With r2SCAN+D3(BJ), we obtain for 1T-SnSe2 [P-3m1] (+4.5% uniaxial strain along [11-20]) an energy relative to the unstrained cell of 14.46 meV/atom and a uniaxial stress, positive in tension of 3.730 GPa.
Calculations on 2H-ScCuO2 [P63/mmc] (-3% uniaxial strain along [1-100]) with LDA yield an energy relative to the unstrained cell of 6.608 meV/atom and a uniaxial stress, positive in tension of -5.736 GPa.
With r²SCAN, we obtain for orthorhombic ordered Sn0.25Si0.25Ge0.5 [Pmm2] (under uniaxial strain of -0.8% in the [100] direction) an energy relative to the unstrained cell of 0.664 meV/atom and a uniaxial stress, positive in tension of -0.978 GPa.
With GGA-PBEsol, we obtain for orthorhombic Ga2Ru [Fddd] (biaxially strained by +1% in the (100) plane) an energy relative to the unstrained cell of 3.159 meV/atom and a mean in-plane stress, positive in tension of 3.582 GPa.
Calculations on B2NP [P-4m2] (+1.5% biaxial strain in the (110) plane) with GFN1-xTB (tight binding) yield an energy relative to the unstrained cell of 5.959 meV/atom and a mean in-plane stress, positive in tension of 7.119 GPa.
With rVV10, we obtain for orthorhombic S2Si (under uniaxial strain of -1.5% in the [100] direction) an energy relative to the unstrained cell of 0.106 meV/atom and a uniaxial stress, positive in tension of -0.093 GPa.
Calculations on rhombohedral ordered Ga0.25Al0.75N [R3m] (biaxially strained by -1% in the (0001) plane) with r²SCAN yield an energy relative to the unstrained cell of 3.657 meV/atom and a mean in-plane stress, positive in tension of -5.294 GPa.
With GGA-PBEsol, we obtain for TiSi3C4 [P3m1] (+2.4% uniaxial strain along [1-100]) an energy relative to the unstrained cell of 7.112 meV/atom and a uniaxial stress, positive in tension of 8.782 GPa.
With r2SCAN+D4, we obtain for trigonal ordered GaSe0.5S0.5 [P3m1] (under uniaxial strain of +1.5% in the [1-100] direction) an energy relative to the unstrained cell of 1.636 meV/atom and a uniaxial stress, positive in tension of 1.502 GPa.
With r2SCAN+D3(BJ)-ATM, we obtain for orthorhombic Mo2O8Zr [Pmn21] (under uniaxial strain of +2% in the [010] direction) an energy relative to the unstrained cell of 0.953 meV/atom and a uniaxial stress, positive in tension of 0.838 GPa.
Calculations on zinc-blende CdSe [F-43m] (biaxially strained by -2% in the (110) plane) with LDA yield an energy relative to the unstrained cell of 5.559 meV/atom and a mean in-plane stress, positive in tension of -1.603 GPa.
With rigid-ion Morse (force field), we obtain for tetragonal O3SrTi (shear strain of +2.4% between the [110] and [001] directions) (remark: doubtful) an energy relative to the unstrained cell of 2.737 meV/atom and a shear stress of 3.026 GPa.
With MACE-MPA-0 (machine-learned potential), we obtain for rhombohedral BGaP2 [R3m] (biaxially strained by +0.5% in the (10-10) plane) an energy relative to the unstrained cell of 0.475 meV/atom and a mean in-plane stress, positive in tension of 0.958 GPa.
Calculations on tetragonal BCuS2 [I-42d] (biaxially strained by +2.25% in the (100) plane) with r2SCAN+D3(BJ)-ATM yield an energy relative to the unstrained cell of 8.162 meV/atom and a mean in-plane stress, positive in tension of 4.101 GPa.
Calculations on orthorhombic ordered Ba0.5Ca0.5AgSn [Imm2] (biaxially strained by -0.75% in the (100) plane) with MACE-MPA-0 (machine-learned potential) yield an energy relative to the unstrained cell of 0.557 meV/atom and a mean in-plane stress, positive in tension of -0.419 GPa.
With GGA-PBEsol, we obtain for trigonal CGe4Sn3 [P3m1] (under uniaxial strain of +1% in the [0001] direction) an energy relative to the unstrained cell of 1.060 meV/atom and a uniaxial stress, positive in tension of 1.339 GPa.
With HSE, we obtain for trigonal O6Os2Sr [P-31m] (biaxially strained by +0.5% in the (0001) plane) an energy relative to the unstrained cell of 0.646 meV/atom and a mean in-plane stress, positive in tension of 1.416 GPa.
With PBEsol+D3, we obtain for orthorhombic ordered Cd0.25Hg0.75Te [Amm2] (shear strain of +5.4% between the [001] and [100] directions) an energy relative to the unstrained cell of 5.810 meV/atom and a shear stress of 1.099 GPa.
Calculations on rhombohedral ordered In0.2Al0.8P0.8Sb0.2 [R3m] (under uniaxial strain of -3% in the [11-20] direction) with PET-OMat-S (machine-learned potential) yield an energy relative to the unstrained cell of 6.332 meV/atom and a uniaxial stress, positive in tension of -2.863 GPa.
Calculations on LaBrI2 [Cmcm] (-1.5% biaxial strain in the (010) plane) with r2SCAN+D3(BJ) yield an energy relative to the unstrained cell of 3.692 meV/atom and a mean in-plane stress, positive in tension of -1.082 GPa.
Calculations on trigonal ordered Sn0.25Ge0.625Si0.125 [P3m1] (under uniaxial strain of +3% in the [0001] direction) with GFN1-xTB (tight binding) yield an energy relative to the unstrained cell of 6.707 meV/atom and a uniaxial stress, positive in tension of 2.599 GPa.
With r²SCAN, we obtain for tetragonal ordered Sn0.3Si0.7 [I-4m2] (uniaxial [110] strain of +3%, laterally clamped) an energy relative to the unstrained cell of 8.110 meV/atom and a uniaxial stress, positive in tension of 3.588 GPa.
Calculations on rhombohedral ordered Sb2S1.5Se0.5Te [R3m] (shear strain of +1.8% between the [11-20] and [1-100] directions) with r2SCAN+D3(BJ) yield an energy relative to the unstrained cell of 0.713 meV/atom and a shear stress of 0.459 GPa.
Calculations on MgAg2TiSe4 [I-4] (+0.75% shear strain between [110] and [001]) with r²SCAN yield an energy relative to the unstrained cell of 0.060 meV/atom and a shear stress of 0.098 GPa.
With MACE-MPA-0 (machine-learned potential), we obtain for cubic CuIrSc2 [Fm-3m] (biaxially strained by +1.6% in the (110) plane) an energy relative to the unstrained cell of 4.817 meV/atom and a mean in-plane stress, positive in tension of 2.750 GPa.
With LDA, we obtain for 10H-SZn (biaxially strained by -1.5% in the (11-20) plane) an energy relative to the unstrained cell of 3.897 meV/atom and a mean in-plane stress, positive in tension of -2.247 GPa.
With LDA, we obtain for tetragonal Pd2Ti [I4/mmm] (under uniaxial strain of +3% in the [100] direction) (remark: doubtful) an energy relative to the unstrained cell of -6.961 meV/atom.
With PET-OMat-S+D3(BJ) (machine-learned potential), we obtain for MgZn2O3 [P3m1] (+1.5% biaxial strain in the (0001) plane) an energy relative to the unstrained cell of 4.031 meV/atom and a mean in-plane stress, positive in tension of 3.539 GPa.
Calculations on trigonal KLuSe2 [P-3m1] (biaxially strained by -1% in the (10-10) plane) with r²SCAN yield an energy relative to the unstrained cell of 1.574 meV/atom and a mean in-plane stress, positive in tension of -0.906 GPa.
Calculations on triclinic Al2Be2NP5Si2 [P1] (under uniaxial strain of -2.4% in the [100] direction) with SevenNet-l3i5 (machine-learned potential) yield an energy relative to the unstrained cell of 2.443 meV/atom and a uniaxial stress, positive in tension of -2.016 GPa.
With r2SCAN+D3(BJ)-ATM, we obtain for monoclinic ordered ZrTa0.5Nb0.5O4F [P2] (biaxially strained by +2.25% in the (001) plane) an energy relative to the unstrained cell of 12.96 meV/atom and a mean in-plane stress, positive in tension of 6.675 GPa.
With r2SCAN+rVV10+SOC, we obtain for rhombohedral ordered Mg0.4Zn0.6S0.8Te0.2 [R3m] (biaxially strained by +1.5% in the (0001) plane) an energy relative to the unstrained cell of 3.737 meV/atom and a mean in-plane stress, positive in tension of 1.743 GPa.